Computed values

| compound | symmetry | functional | result |
|---|---|---|---|
| RbVSbI6 | P312 | r²SCAN+U+rVV10 | volume 43.3 Å³ per atom |
| cubic Cu2ZnO4 | Fd-3m | r2SCAN | bulk over shear modulus 2.65; longitudinal sound speed 6.80 km/s; transverse sound speed 3.40 km/s; mean sound speed 3.82 km/s; Debye temperature 526 K; minimum lattice thermal conductivity 1.6 W/(m K) |
| tetragonal YSc2Cu3 | P4/mmm | r2SCAN | formation energy -0.24 eV per atom |
| orthorhombic Fr2Ga2As2O7 | Imm2 | r2SCAN | distance to the next valence band 0.23 eV |
| rhombohedral Ca3Ag2Ga7 | R-3m | r2SCAN | interband ε2 (0.5 eV) 85; interband ε2 (0.75 eV) 54; interband ε2 (1 eV) 42; interband ε2 (1.25 eV) 33; interband ε2 (1.5 eV) 25; interband ε2 (2 eV) 18 |
| La3Mn2Si2N3 | I4/mmm | r2SCAN | field gradient Vzz (Mn) 2.60 ×10²¹ V/m²; field gradient's asymmetry (Mn) 0.38; quadrupole coupling size (Mn) 20.7 MHz; highest NQR line (Mn) 6.05 MHz; field gradient Vzz (Si) -1.73 ×10²¹ V/m²; field gradient's asymmetry (Si) 0.51 |
| monoclinic KLiCeS3 | P21/m | r²SCAN+rVV10 shifted to the HSE06 gap | refractive index at 589 nm (at 30° from a) 2.22; refractive index at 589 nm (along b) 2.61; refractive index at 589 nm (at 44° from c) 2.63 |
| trigonal Ag2Au4Zn9 | P-3m1 | r2SCAN | nearest neighbours (Au–Zn) 2.55 Å; nearest neighbours (Zn–Zn) 2.59 Å; nearest neighbours (Ag–Zn) 2.70 Å |